crystal, symmetry, method, result
HfSbTe, Immm, r2SCAN+rVV10, shear modulus 56 GPa; Young's modulus 139 GPa
BaCaSn, Pnma, HSE06, calculated least direct gap 0.69 eV; calculated band gap with spin-orbit coupling 0.58 eV